DFT results

HISS run on beta-Ga2O3 in C2/m, O(i), N↑ − N↓ equivalent to 1 μB at q = +1 and 0 μB at q = 0 (remark: such values missed their lab check) finished: vertical photoluminescence energy for electron capture at charge +1 = 1.51 eV, vertical photoionization energy for electron emission from charge state 0 = 5.09 eV
HSE06 run on alpha-Al2O3 in R-3c, C on O's site, net spin 1 μB at charge -1 and 0 μB at charge -2, in a metastable form at charge -2 (remark: such energies were too low in their lab check) finished: vertical photoluminescence energy for electron capture at charge -1 = 1.24 eV, vertical photoionization energy for electron emission from charge state -2 = 3.87 eV, vertical optical emission energy, defect to valence band, charge -2 before capture = 4.25 eV, vertical optical ionization energy, hole to the valence band, initial charge state -1 = 6.88 eV